1. InBN2 (P3m1): HSE03 calculated VBM–CBM gap 1.75 eV
2. SrCa (P4/mmm): PBEsol+U calculated VBM–CBM gap 0.00 eV
3. Pb4CdSnTe6 (P-3m1): PBE0 calculated VBM–CBM gap 1.53 eV
4. Ag2In2IClBr2 (P4mm): PBE0 calculated VBM–CBM gap 2.75 eV